## KBi2CuS4 (Cmc21), (130) surface
r2SCAN results
surface energy σ: 0.25 J/m^2

## C14 Be2Fe(11-20) slab
r2SCAN results
surface energy σ: 2.90 J/m^2

## Nb2Ta2SrO6(001) slab (P4/mmm)
r2SCAN results
surface energy σ: 1.27 J/m^2

## AlFe6Ge(0001) slab (R-3m)
r2SCAN results
surface energy σ: 1.82 J/m^2

## In4CdAs4Se(11-26) slab (R3m)
r2SCAN+rVV10 results
surface energy σ: 0.84 J/m^2

## perovskite SnBaO3(210) slab
r2SCAN+rVV10 results
surface energy σ: 1.66 J/m^2

## Mg2Sc6C(111) slab (Fm-3m)
r2SCAN results
surface energy σ: 1.13 J/m^2

## CaNi6Ge4 (P-6m2), (20-21) surface, no spin
r2SCAN results
surface energy σ: 1.31 J/m^2

## AlPtHf(11-21) slab (P-62m)
r2SCAN results
surface energy σ: 1.84 J/m^2

## Bi3Te2Se2(10-1) slab (C2/m)
r2SCAN+rVV10 results
surface energy σ: 0.27 J/m^2

## Au4La3(40-41) slab (R-3)
r2SCAN results
remark: perhaps lowered by a distortion
surface energy σ: 0.98 J/m^2

## Ni3Fe3B2(102) slab (P21)
r2SCAN results
surface energy σ: 2.54 J/m^2

## Sm2Rh3Ge (R-3m), (01-12) surface
r2SCAN results
surface energy σ: 1.44 J/m^2

## Tm2S3 (P21/m), (10-1) surface
r2SCAN results
surface energy σ: 0.77 J/m^2

## VSrKO4(001) slab (P212121)
r2SCAN results
surface energy σ: 0.68 J/m^2

## Ir4Ca3Ge4(100) slab (I-43m), same orientation, cut at a different position
r2SCAN results
surface energy σ: 1.46 J/m^2